At the DFT-r2SCAN level, Zn at the Σ3 [1-10] symmetric tilt grain boundary with (111) boundary plane in bcc Mo (Mo-site substitution, solute areal density 5.82 nm⁻²) (remark: the solute changed the boundary's structure) shows a minimum Zn–Mo separation of 2.41 Å, a net atomic charge of the Zn solute from Bader analysis of -0.44 e and an increase in normal expansion over the pure, solute-free grain boundary of -0.22 Å.
According to r2SCAN+rVV10//rev-vdW-DF2, an adsorbed layer of CN on Al-terminated Al₃Ti(110) (in-plane cell area 1.4 nm²) (remark: not checked against measurements; the surface itself rearranges; may be far too high, as forms that rebuild the surface were set aside) has an adsorbate formation energy, averaged over all adsorbates at 7.1/nm², with respect to CH₄(g), NH₃(g) and H₂(g) of 2.32 eV and an adsorbate formation energy, averaged over all adsorbates at 8.6/nm², with respect to CH₄(g), NH₃(g) and H₂(g) of 2.43 eV.
At the ωB97M-V//r2SCAN+rVV10 level, the etch step *InF + F2(g) → *InF-F + F (on 1 P) (F2 splitting its F-F bond; once the site has reacted with 1 F2) on clean InP(110) slab (surface area of 1.47 nm² per cell) (remark: not checked against measurements; a barrierless path may exist; a higher saddle may lie on the way; a lower path may exist; the saddle covers only a later part of the step) shows a ΔE‡ relative to the initial state of 0.13 eV and an energy of the TS referenced to the separated reactants of -5.85 eV.
According to r2SCAN+rVV10, the reaction O-H* + Si(NCO)4 → O-Si(NCO)3* + HNCO on amorphous SiO₂ with 4.1 OH per 100 Å² of surface (A = 1.45 nm² per cell) (remark: this method missed its lab check on barriers; one patch of a glass that a learned potential made; the adsorbed and transition states count from slightly different forms of the surface; the slab has a lower form) has an activation barrier from the adsorbed state of 1.37 eV.
At the optB88-vdW//rev-vdW-DF2 level, the surface reaction SiH₂SiH₂* → 2 SiH₂* over the Si-terminated (112) plane of tetragonal MoSi₂ (remark: the same calculation in rev-vdW-DF2 missed its lab check) shows an activation barrier relative to the adsorbed reactant of 1.06 eV.
According to DFT-HSE06, Ge on Al's site in wurtzite AlN (P63mc) (net spin 0 μB at charge +1 and 1 μB at charge 0) (remark: one charge is never the lowest (negative U); from an extrapolated curve; such values missed their lab check) has a Franck–Condon relaxation energy in charge state 0 after a vertical transition from charge state +1 of 1.19 eV and a Huang–Rhys factor in charge state 0, starting from the geometry of charge state +1 of 25.
According to PBEsol + Boltzmann transport with a constant mean free path, SrRu2As2 (I4/mmm) (r2SCAN structure) (remark: the same calculation in r2SCAN missed its lab check; the mean Hall coefficient's sign depends on the scattering that is assumed) has an ordinary Hall effect (OHE) coefficient in a weak a-axis magnetic field at 295 K (negative for electrons) of 4.58 ×10⁻¹⁰ m³/C, an initial slope dρ_H/dB of the ordinary Hall resistivity at 295 K for B ∥ c (negative if electron-like) of -6.73 ×10⁻¹⁰ m³/C and a low-field ordinary Hall constant at 295 K, averaged over field directions (positive if hole-like) of 0.805 ×10⁻¹⁰ m³/C.
According to DFT-r2SCAN, a Zn atom (neighbours O at 1.87 and 1.90 Å; nearest metal Zn at 2.90 Å; 1.74 Å from the defect) with the most spin in its sphere at an O vacancy (charge +1; the missing O was bonded to 1 Ga and 3 Zn; nearest metals Zn at 1.7 Å, Zn at 2.0 Å, Zn at 2.6 Å, Ga at 2.7 Å and Ga at 3.4 Å) in non-crystalline In–Ga–Zn oxide with [In]:[Ga]:[Zn] = 1:3:6 (remark: not checked against measurements; a learned potential made the glass; the isotropic part lacks core polarization; this form is never the stable one in HSE06) has a contact hyperfine coupling to the Zn-67 nucleus of 497 MHz, a principal ⁶⁷Zn hyperfine coupling constant of smallest magnitude of 486 MHz, an intermediate-magnitude principal value of the ⁶⁷Zn hyperfine tensor of 488 MHz and a largest-magnitude principal value of the ⁶⁷Zn hyperfine tensor of 517 MHz.
According to DFT-r2SCAN, Ir (Fm-3m) (under a constant hydrostatic pressure of 4 GPa, in tension along [111], other stresses relaxed, stress and strain counted from the hydrostatic state) has a frequency of the softest non-translational phonon mode in a small supercell under 5% tensile strain (negative values denote imaginary modes) of 2.21 THz and a frequency of the softest non-translational phonon mode in a small supercell under 7.5% tensile strain (negative values denote imaginary modes) of 0.49 THz.
At the DFT (LDA) level, Mg/Hf co-doped rocksalt AlN with 4.17% Mg and 4.17% Hf on the cation sites (zero external stress, random alloy modelled by one Al₄₄Mg₂Hf₂N₄₈ SQS) (remark: the same calculation in r2SCAN+rVV10 missed its lab check) shows a total energy relative to the wurtzite structure of 163.2 meV per formula unit.
According to ωB97X-D3(BJ), gaseous ZnEtPh⁺ (doublet, cation of: ethyl(phenyl)zinc) has a Hirshfeld partial charge on zinc of 0.61 e, an ethyl group Hirshfeld charge q(Et) of 0.32 e, a Hirshfeld charge on the phenyl ligand of 0.07 e, an integrated spin density on the Zn atom (Hirshfeld partitioning) of 0.09, a Hirshfeld spin on the Et ligand of 0.68 and a Hirshfeld spin population on the phenyl ligand of 0.24.
At the B2GP-PLYP-D3(BJ)//ωB97X-D3(BJ) level, the gas-phase ion-pair formation e⁻ + InMe2(NMe2) → InMe2⁺ + NMe2⁻ + e⁻ (remark: not checked against measurements) shows a thermodynamic threshold energy at 0 K of 8.05 eV.
According to r2SCAN+rVV10, one NO molecule in amorphous silicon oxyfluoride (SiOF) whose F atomic fraction is 7% (represented by Si₃₆F₈O₆₈) (most stable site in a single supercell, center 2.95 Å from the nearest unperturbed host atom, shortest guest–host distance d(N–O) = 2.88 Å, static) (remark: the glass is a bond-switching model; the search can miss sites where the gas takes an electron or reacts) has a rigid-host harmonic ω_max of the guest of 1980 cm⁻¹, a 2nd highest harmonic frequency of the guest (host atoms fixed) of 140 cm⁻¹, a 3rd highest harmonic frequency from the guest-only partial Hessian of 110 cm⁻¹, an ω_harm of the guest (4th highest mode, fixed host) of 90 cm⁻¹, an ω_harm of the guest (5th highest mode, fixed host) of 70 cm⁻¹ and an ω_harm of the guest (6th highest mode, fixed host) of 30 cm⁻¹.
According to transition-state theory on r2SCAN+rVV10, (cyclopentadienyl)tris(dimethylamido)hafnium adsorbed on Si(100)-(2×1), with one H on each dimer atom (1.18 nm² cell) (remark: not checked against measurements) has a log10 of the rate constant for non-dissociative desorption in s⁻¹ at 150 °C of 12.3.
According to DFT-PBEsol, Co migration by the interstitial mechanism in InGaZnO4 (P2/m) (with its cations ordered, path: the lowest for long-range travel along one line, charge +2) (remark: a rival form or path lies close; the supercell may bias an open shell's anisotropy; not checked against measurements) has a lowest principal component of the activation elastic dipole tensor, transition state minus the orientation average of the ground state (positive if the crystal expands) of -5.2 eV, a ΔP_2 (ΔP_1 ≤ ΔP_2 ≤ ΔP_3), principal values of the saddle-point elastic dipole minus the orientation-averaged ground-state dipole, positive = expansive of -0.4 eV and a max. principal value of the migration dipole tensor, transition state minus orientational average of the ground state (> 0 for expansion) of 4.3 eV.
According to RPBE on rescaled r2SCAN geometries, a freestanding (110) thin film (t = 0.88 nm) of cubic copper (Fm-3m) (thickness of 7 atomic planes) (remark: this method missed its lab check on elements' work functions) has a work function of 4.15 eV.
At the transition-state theory on r2SCAN+rVV10 (no better than guessing on published processes) level, the initial uptake of MoCl5 after the inhibitor trichloro(propyl)silane (100 Pa; a full layer wherever it stays) on W(110) (bare) against a-Si₃N₄ terminated by NH₂ at 4.3 per nm² and NH at 4.3 per nm² (p_precursor = 10 Pa) (remark: this method missed its lab check on sticking probabilities; first steps on ideal surfaces, not a film's selectivity; one patch of a glass that a learned potential made; the slab has a lower form; this approach missed its lab check on selectivity; uptake on Si3N4 is rough; uptake on W(110) is rough) shows a log10 of the W(110)/Si₃N₄ uptake rate ratio at 250 °C of 17.5.
At the rev-vdW-DF2//PBE0-D3(BJ) level, the gas-phase reaction CH2CHI → CH2CH + I shows a molar enthalpy of reaction at 298 K of 271.6 kJ mol⁻¹.
At the B2GP-PLYP-D3(BJ)//ωB97X-D3(BJ) level, dissociative electron attachment to gas-phase SiOF₂ yielding SiOF⁻ + F (remark: not checked against measurements) shows a thermodynamic threshold energy at 0 K of 3.27 eV.
According to detailed balance with unit sticking on RPBE//rev-vdW-DF2, HCOOH adsorbed on the Rh (211) facet (remark: the same calculation in rev-vdW-DF2 missed its lab check on binding energies) has a log10 of the thermal desorption rate constant k_des in s⁻¹ at 200 °C of 12.6, a log10 of the thermal desorption rate constant k_des in s⁻¹ at 300 °C of 13.2 and a log10 of the thermal desorption rate constant k_des in s⁻¹ at 400 °C of 13.6.
At the r2SCAN-D4//ωB97X-D3(BJ) level, gaseous In(CF3) (name: (trifluoromethyl)indium) (remark: not checked against measurements) shows a first vertical ionization energy of 8.49 eV, an adiabatic ionization energy of 7.90 eV, an E(neutral) − E(anion) with both at the neutral equilibrium geometry of 0.82 eV, an adiabatic electron affinity (EA_a) of 0.91 eV and a vertical photodetachment energy of the anion of 0.94 eV.
According to r2SCAN+rVV10, a surface O atom (bonded to O and 2 Hf; 2.2 Å below the adsorbate-free surface's top heavy atom) beside reacted F2 (split into 2 × F (on Hf)) on a-HfO₂ functionalized with OH at 6.7 groups/nm² (adsorbate coverage of 0.84 per nm²) (remark: one small patch, and a learned potential made the glass; other products may be lower) has an O–O bond length of 1.46 Å, a smallest bonded O–Hf distance of 2.15 Å and a maximum bond distance r_max(O–Hf) of 2.38 Å.
According to ωB97M-V//ωB97X-D3(BJ), the gas-phase dissociation GaMe3(PMe3)⁺ → GaMe2(PMe3) + CH3⁺ (remark: not checked against measurements) has an energy of dissociation at 0 K of 5.52 eV.
According to DFT-HSE06, a zirconium dopant on a gallium site in gallium mononitride (defect charge of +1) (remark: from a small supercell, whose images affect the defect strongly) has a Zr–N distance to the 3 nearest N neighbors of 2.04 Å, a stretching force constant between zirconium and each of its 3 nearest nitrogen atoms of 14.1 eV/Å², a distance between Zr and its 4th closest N neighbour of 2.06 Å and a Zr–N stretching force constant for the 4th nearest N atom of 12.5 eV/Å².
At the HSE06 on r2SCAN geometries level, an O atom (bonded to 4 In; 2.97 Å from the defect) at interstitial H (charge -1; as H on metal; nearest metals Zn at 1.7 Å, In at 1.9 Å, Zn at 2.5 Å, Zn at 3.2 Å and In at 3.3 Å) in amorphous indium-zinc oxide (1:1 In:Zn) (remark: such values missed their lab check; a learned potential made the glass; usually not the lowest form at this charge) shows an oxygen-17 quadrupolar coupling C_Q of 1.22 MHz.
According to r2SCAN+rVV10//rev-vdW-DF2, Ru–acac bond cleavage in Ru(acac)2 adsorbed on Ru(10-15) yielding surface-bound Ru(acac) and acac fragments (acac: acetylacetonate) (remark: this method puts whole depositions too far uphill) has a reaction energy for separately adsorbed reactants and products of -0.59 eV.
According to LAK on r2SCAN geometries, Si₃Ge (P-4m2) doped with arsenic to 3.8×10²⁰ cm⁻³ (3.12% of the germanium sites) (ordered alloy, neutral dopants in a periodic supercell, undoped r2SCAN lattice parameters, without SOC) (remark: the same calculation in HSE06 missed its lab check) has a theoretical doped-minus-undoped band gap difference using the host-like band edges of -0.070 eV.
At the PBE0-D3(BJ) level, gaseous [Lu(OMe)3]2 shows a molecular dipole of 0.01 D, an orbital energy of the HOMO of -7.09 eV, a theoretical E_gap (HOMO-LUMO) of 6.17 eV, a zero-point vibrational correction of 648.3 kJ mol⁻¹, an entropy at 298 K and standard pressure of 759 J/(mol K) and a harmonic ν̃ of the most intense IR band of 1211 cm⁻¹.
At the PBEsol on HSE06 geometries level, a missing nitrogen atom in sinoite (disilicon dinitride oxide) (charge 0, spin 1/2, about C1 symmetry, nucleus: Si with 1 O at 1.63 Å and 2 N at 1.72 to 1.75 Å, 3.22 Å from the atom with the most spin) (remark: a lower, rearranged state exists; the state is in doubt; the isotropic part lacks core polarization) shows a Fermi-contact hyperfine coupling a for silicon-29 of -343 MHz and a silicon-29 dipolar hyperfine coupling constant (A∥ − A_iso)/2 of -19.0 MHz.
According to r2SCAN+rVV10//PBE0-D3(BJ), the gas-phase reaction Ti2Br8 → 2 TiBr4 (remark: not checked against measurements) has an enthalpy change of dissociation at 298 K of 10.6 kJ mol⁻¹.
According to optB88-vdW//r2SCAN+rVV10, the reaction MoCl5 → MoCl4* + Cl* at a full inhibitor layer of acetylacetone (enol) (bound by Hacac → C5H7O2* + H*; 2.6 per nm²), less one molecule per cell, on bare C54 TiSi₂(001) surface (A = 1.57 nm² per cell) (remark: not checked against measurements; from a constrained structure, not a true saddle; the inhibitors move aside, over an unknown barrier; the slab has a lower form) has a transition-state energy referenced to the reactants at infinite separation of -5.14 eV, an activation barrier from the adsorbed state of 0.22 eV and a shift of the transition-state energy by the inhibitor, inhibited less uninhibited surface, each at its best site of 1.66 eV.
At the RPBE//rev-vdW-DF2 level, CH₂NH* → CH₂N* + H* on Co/Si-terminated CoSi(100) shows an activation barrier relative to the adsorbed reactant of 1.44 eV and a transition-state energy referenced to the vapor-phase reactant of 0.21 eV.